We ran r2SCAN shifted to the HSE06 gap on CaZrIrO6 (P-31c) and found that its n⊥c (λ = 589 nm) is 3.08 and its refractive index at 589 nm for light polarized along c is 2.69.

We ran r2SCAN+U shifted to the HSE06 gap on MgMnTeO6 (P-31c) and found that its n⊥c (λ = 589 nm) is 2.20 and its refractive index at 589 nm for light polarized along c is 2.00.

When TlGeCl2F (P21/m) is calculated with r2SCAN+rVV10 shifted to the HSE06 gap, the 589 nm refractive index along an indicatrix axis inclined at 14° to a is 1.86, the index of refraction along b at a wavelength of 589 nm is 2.01 and the refractive index (589 nm, 36° from c) is 2.05.

When FrKMnBr4 (P21/m) is calculated with r2SCAN+U+rVV10 shifted to the HSE06 gap, the n(589 nm) for E ⊥ bc is 1.77, the index of refraction along b at a wavelength of 589 nm is 1.77 and the refractive index at 589 nm for light polarized along c is 1.79.

We ran r2SCAN+rVV10 shifted to the HSE06 gap on PaOCl (R-3m) and found that its n⊥c (λ = 589 nm) is 2.54 and its refractive index at 589 nm for light polarized along c is 3.18.

When Li4V2OF7 (Cm) is calculated with r2SCAN+U shifted to the HSE06 gap, the index of refraction along b at a wavelength of 589 nm is 0.37, the n(589 nm) for E ⊥ bc is 1.52 and the refractive index at 589 nm for light polarized along c is 1.56.

When Cs3K2TcO6 (C2/m) is calculated with r2SCAN shifted to the HSE06 gap, the index of refraction along b at a wavelength of 589 nm is 2.23, the 589 nm refractive index along an indicatrix axis inclined at 7° to a is 2.24 and the refractive index at 589 nm approximately along c* is 2.39.

When NaCuCdSe2 (P2/c) is calculated with r2SCAN shifted to the HSE06 gap, the index of refraction along b at a wavelength of 589 nm is 2.50, the 589 nm refractive index along an indicatrix axis inclined at 35° to a is 2.61 and the refractive index (589 nm, 47° from c) is 2.66.

We ran r2SCAN+rVV10 shifted to the HSE06 gap on C22H28MnN6O10S2 (P-1) and found that its 589 nm refractive index along an indicatrix axis inclined at 39° to a is 1.53, its real part of the refractive index at 589 nm with the electric field 28° off the b axis is 1.80 and its 589 nm refractive index along an indicatrix axis inclined at 51° to a is 1.91.

We ran r2SCAN+rVV10 shifted to the HSE06 gap on Rb5AgP2 (P63/mmc) and found that its n⊥c (λ = 589 nm) is 2.72 and its refractive index at 589 nm for light polarized along c is 3.66.

We ran r2SCAN shifted to the HSE06 gap on Rb2Nb(IO3)6 (R-3) and found that its n⊥c (λ = 589 nm) is 2.17 and its refractive index at 589 nm for light polarized along c is 2.14.

We ran r2SCAN shifted to the HSE06 gap on Sr2C3 (Fdd2) and found that its real part of the refractive index for E ∥ a at 589 nm is 3.52, its index of refraction along b at a wavelength of 589 nm is 3.07 and its refractive index at 589 nm for light polarized along c is 2.41.